First-principles data

BN (F-43m), interstitial C, charge -1, 1 unpaired electron, no free-carrier scattering; PBEsol (partly with r2SCAN force constants) + T-matrix and Boltzmann transport (remark: the same calculation in r2SCAN missed its lab check on dopants that give free carriers; the defect's scattering is probably a little low; leaves out scattering by the defect's spin or reorientation; from a small supercell, whose images affect the defect strongly); lattice thermal conductivity at 300 K (1e17 defects/cm³): 866 W/(m K); lattice thermal conductivity at 300 K (1e18 defects/cm³): 845 W/(m K); lattice thermal conductivity at 300 K (1e19 defects/cm³): 705 W/(m K); lattice thermal conductivity at 300 K (1e20 defects/cm³): 379 W/(m K); lattice thermal conductivity at 300 K (1e21 defects/cm³): 141 W/(m K)
GaInZnO₄ (R3m), Cr_Zn center, ordered approximant, q = +2 defect with 2 unpaired e⁻, 1E20 defects/cc, free-carrier scattering not included; PBEsol (partly with r2SCAN force constants) + T-matrix and Boltzmann transport (remark: the same calculation in r2SCAN missed its lab check on dopants that give free carriers; the defect's scattering is probably a little low; leaves out scattering by the defect's spin or reorientation; the real, disordered material conducts heat much less well); lattice thermal conductivity at 300 K (along c): 14.8 W/(m K)
wurtzite GaN (P63mc), Nb on Ga's site, charge +1, 1 unpaired electron, no free-carrier scattering, 1e20 defects/cm³, averaged over directions; HSE06 (partly with r2SCAN force constants) + T-matrix and Boltzmann transport (remark: the same calculation in r2SCAN missed its lab check on dopants that give free carriers; the defect's scattering is probably a little low; leaves out scattering by the defect's spin or reorientation; from a small supercell, whose images affect the defect strongly); lattice thermal conductivity at 300 K (free paths limited by boundaries to 20 nm): 17.4 W/(m K); lattice thermal conductivity at 300 K (free paths limited by boundaries to 100 nm): 38.4 W/(m K); lattice thermal conductivity at 300 K (free paths limited by boundaries to 1000 nm): 66.4 W/(m K)
rock-salt MgO, Bi_Mg center, charge state +3, free-carrier scattering neglected, defect concentration 1 × 10²⁰ cm⁻³; PBEsol (partly with r2SCAN force constants) + T-matrix and Boltzmann transport (remark: the same calculation in r2SCAN missed its lab check on dopants that give free carriers; the defect's scattering is probably a little low); lattice thermal conductivity at 300 K (free paths limited by boundaries to 20 nm): 14.8 W/(m K); lattice thermal conductivity at 300 K (free paths limited by boundaries to 100 nm): 21.2 W/(m K); lattice thermal conductivity at 300 K (free paths limited by boundaries to 1000 nm): 26.3 W/(m K)
monoclinic HfO2 (P21/c), Au on Hf's site, charge -3, Au relaxed off the site, like an interstitial beside a vacancy, no free-carrier scattering, 1e20 defects/cm³, averaged over directions; r2SCAN + T-matrix and Boltzmann transport (remark: this method missed its lab check on dopants that give free carriers; the host's anharmonic force constants fit less well than usual); lattice thermal conductivity at 300 K (with only the defect's mass change): 13.0 W/(m K)
wurtzite InN (P6₃mc), Zr_In center, charge state +1, free-carrier scattering neglected, directionally averaged; HSE06 (partly with r2SCAN force constants) + T-matrix and Boltzmann transport (remark: the same calculation in r2SCAN missed its lab check on dopants that give free carriers; the defect's scattering is probably a little low); lattice thermal conductivity at 300 K (1e17 defects/cm³): 132 W/(m K); lattice thermal conductivity at 300 K (1e18 defects/cm³): 131 W/(m K); lattice thermal conductivity at 300 K (1e19 defects/cm³): 123 W/(m K); lattice thermal conductivity at 300 K (1e20 defects/cm³): 91.8 W/(m K); lattice thermal conductivity at 300 K (1e21 defects/cm³): 47.1 W/(m K)
4H-SiC (P63mc), La on C's site, 4H polytype, hexagonal (h) C site, charge +3, La relaxed off the site, no free-carrier scattering, averaged over directions; PBEsol (partly with r2SCAN force constants) + T-matrix and Boltzmann transport (remark: the same calculation in r2SCAN missed its lab check on dopants that give free carriers; the defect's scattering is probably a little low; from a small supercell, whose images affect the defect strongly); lattice thermal conductivity at 300 K (1e17 defects/cm³): 419 W/(m K); lattice thermal conductivity at 300 K (1e18 defects/cm³): 377 W/(m K); lattice thermal conductivity at 300 K (1e19 defects/cm³): 243 W/(m K); lattice thermal conductivity at 300 K (1e20 defects/cm³): 91.2 W/(m K)
zinc-blende Ge₀.₅Si₀.₅ (F4̄3m), Ir_Ge center, ordered model, charge q = 0, spin moment 1 μ_B per defect, n_def = 1×10²⁰ cm⁻³; PBEsol (partly with r2SCAN force constants) + T-matrix and Boltzmann transport (remark: the same calculation in r2SCAN missed its lab check; leaves out scattering by the defect's spin or reorientation; from a small supercell, whose images affect the defect strongly; the real, disordered material conducts heat much less well); lattice thermal conductivity at 300 K (free paths limited by boundaries to 20 nm): 6.66 W/(m K); lattice thermal conductivity at 300 K (free paths limited by boundaries to 100 nm): 12.2 W/(m K); lattice thermal conductivity at 300 K (free paths limited by boundaries to 1000 nm): 18.4 W/(m K)
diamond-cubic Ge (Fd3̄m), Ir_Ge center, charge state -1, free-carrier scattering neglected, defect concentration 1 × 10²⁰ cm⁻³; r2SCAN + T-matrix and Boltzmann transport (remark: this method missed its lab check on dopants that give free carriers; rough, as its electronic state depends on the k-points); lattice thermal conductivity at 300 K (with only the defect's mass change): 40.1 W/(m K); lattice thermal conductivity at 300 K (with only the defect's force-constant change): 23.5 W/(m K)
beta-Ga₂O₃, Mn_Ga center, octahedral Ga site, neutral, 4 unpaired electrons, direction-averaged; r2SCAN + T-matrix and Boltzmann transport (remark: this method missed its lab check; leaves out scattering by the defect's spin or reorientation); lattice thermal conductivity at 300 K (1e17 defects/cm³): 18.7 W/(m K); lattice thermal conductivity at 300 K (1e18 defects/cm³): 18.7 W/(m K); lattice thermal conductivity at 300 K (1e19 defects/cm³): 18.6 W/(m K); lattice thermal conductivity at 300 K (1e20 defects/cm³): 17.3 W/(m K); lattice thermal conductivity at 300 K (1e21 defects/cm³): 11.6 W/(m K)
wurtzite ZnO (P63mc), interstitial Fe, charge +3, 5 unpaired electrons, no free-carrier scattering, averaged over directions; HSE06 (partly with r2SCAN force constants) + T-matrix and Boltzmann transport (remark: the same calculation in r2SCAN missed its lab check on dopants that give free carriers; the defect's scattering is probably a little low; leaves out scattering by the defect's spin or reorientation); lattice thermal conductivity at 300 K (1e17 defects/cm³): 53.9 W/(m K); lattice thermal conductivity at 300 K (1e18 defects/cm³): 52.1 W/(m K); lattice thermal conductivity at 300 K (1e19 defects/cm³): 42.7 W/(m K); lattice thermal conductivity at 300 K (1e20 defects/cm³): 22.2 W/(m K); lattice thermal conductivity at 300 K (1e21 defects/cm³): 7.44 W/(m K)
zinc-blende InP (F-43m), B on P's site, neutral, 2 unpaired electrons, 1e20 defects/cm³; r2SCAN + T-matrix and Boltzmann transport (remark: this method missed its lab check; leaves out scattering by the defect's spin or reorientation; rough, as its electronic state depends on the k-points; sensitive to a small gap between the defect's levels); lattice thermal conductivity at 300 K (free paths limited by boundaries to 20 nm): 3.30 W/(m K); lattice thermal conductivity at 300 K (free paths limited by boundaries to 100 nm): 6.20 W/(m K); lattice thermal conductivity at 300 K (free paths limited by boundaries to 1000 nm): 10.1 W/(m K)